First-principles data

compound & symmetry & functional & compression modulus [GPa] \\
\hline
Mg$_4$HgS$_5$ & R3m, no. 160 & r2SCAN+rVV10 & 61 \\
Sc5BSe4 & R-3m & r2SCAN+rVV10 & 86 \\
Pd6Ag3Te & P21/m & r2SCAN meta-GGA & 136 \\
Cd5TeS4 & I-4 & r2SCAN+rVV10 & 58 \\